First-principles data

HSE06 run on monoclinic hafnium oxide, substitutional Co impurity at the Hf site, charge +2, spin 3/2, about C1 symmetry (remark: a lower, rearranged state exists; the ground state is unsure) finished: net unpaired spin on all cobalt atoms combined = 1.09 electrons, net unpaired spin on all hafnium atoms combined = -0.04 electrons, net unpaired spin on all oxygen atoms combined = 1.95 electrons